Computed values

CsC2O2 in C2/m / r²SCAN / static dielectric constant: 5.8
Hf3SnH in Pm-3m / HSE / calculated band gap: 0.00 eV
BaSrCaRuO6 in I-4 / SevenNet-l3i5 (machine-learned potential) / highest zone-centre vibration of the computed cell: 692.0 cm⁻¹
Cd2Zr2Zn in I4/mmm / PET-MAD-S 1.6 (machine-learned potential) / lowest optical phonon at the zone centre (negative if imaginary): 73.29 cm⁻¹